crystal & space group & case & theory & remark & result \\
\hline
Al₃InP₃As & P1, #1 & Ga substituting for Al (Ga_Al) (site 2 of 3), 1 in every 12 substituted & DFT-HSE06 & - & theoretical max. energy gap near E_F 2.156 eV; theoretical energy gap between occupied and unoccupied states 2.156 eV \\
ZrRhPdAu & Pmmm & neutral Au vacancy, 32-atom cell & r²SCAN+SOC & doubtful: the average over energy may be far from the value at the Fermi level itself, and can even change the other way & near-Fermi-level density of states (DOS, window half-width ≈ 0.4 eV) 0.137 states/eV per atom \\
Zn₅Rh₂La & Immm, #71 & (010) facet, film thickness 11.2 Å & HSEsol & - & theoretical bandgap 0.00 eV \\
LaYBi & P4/nmm & neutral La vacancy, 24-atom cell, from the pure elements & DFT-PBEsol & - & E_form 2.64 eV \\
Ti₇HfC₂N₂ & Pmm2, #25 & neutral Ti-site vacancy (V_Ti) (site 2 of 5), 36-atom simulation cell & rMS-RPBEl & - & near-Fermi-level density of states (DOS, window half-width ≈ 0.4 eV) 0.628 states/eV per atom \\
Al₅NiPt₃ & P3m1, #156 & neutral native Ni interstitial (Niᵢ), relative to the pure elements, supercell of 36 atoms & DFT (LDA) & doubtful: it includes the strain energy of another functional's geometry & E_form -1.25 eV \\
Mo₃TaGe₄Si₄ & Pm, #6 & neutral Si-site vacancy (V_Si) (next to 3 Ge, 3 Mo, 2 Si and 2 Ta), relative to the pure elements, supercell of 24 atoms & DFT-HSE06 & doubtful: it includes the strain energy of another functional's geometry & E_form 4.37 eV \\
KCaBr3 & R-3 & (0001) surface, 14.3 Å film & WC & - & E_vac − E_VBM 7.52 eV \\
GaFeZr₄ & P4/mcc, #124 & neutral native Ga interstitial (Gaᵢ), 24-atom simulation cell & DFT-HSE06 & - & near-Fermi-level density of states (DOS, window half-width ≈ 0.4 eV) 0.756 states/eV per atom \\
HfSe₂ & Pca2₁, #29 & - & DFT-PBEsol & - & direction-averaged hole mass m_h (harmonic mean) 0.247 m_e \\
ordered Ga₀.₅Al₀.₅As & P3m1, #156 & Sn substituting for Al (Sn_Al) (site 3 of 3), 1 in every 9 substituted & DFT (LDA) & doubtful: it includes the strain energy of another functional's geometry & substitution energy E_sub 1.70 eV \\
RuMo₂V₃ & Cmmm, #65 & - & DFT-r2SCAN & - & V/N 14.0 Å³ per atom \\